1. Ni3Fe (I4/mmm): DFT-LDA magnetic moment 1.08 μ_B/atom; vs measured: Ni3Fe (Cu3Au type, Pm-3m): saturation moment per atom 1.2 μB (0 K, ordered state)
2. VTiZr2S8 (P-3m1): SevenNet-0+D3(BJ) (machine-learned potential) (remark: without LO-TO splitting) highest optical phonon frequency at Γ 350 cm⁻¹
3. PbSnSi4CGe5 (R3): r²SCAN R(589 nm) 44.66 %, refractive index at a wavelength of 589 nm 4.707, optical constant k at λ = 589 nm 1.204, refractive index at a wavelength of 193 nm 1.056, optical constant k at λ = 193 nm 2.641
4. cesium hexafluoroiodate(V) (R-3m): MS2 volume per atom 20.5 A^3/atom
5. NiPt6Ru (P4/mmm): SOGGA mean density of states in a window of roughly ±0.2 eV centred on EF 1.546 states/eV per atom, spin polarisation in the vicinity of the Fermi level -8.52 %, maximum local spin moment 0.438 Bohr magnetons
6. Pb2ScLiO6 (R3): evGW@r2SCAN computed energy gap 2.40 eV
7. YZn2AlGa (Pma2): GGA-PBEsol ΔEf -0.43 eV atom⁻¹
8. C15 Cr2Zr: MACE-MPA-0 (machine-learned potential) (remark: without LO-TO splitting) highest optical phonon frequency at Γ 318 cm⁻¹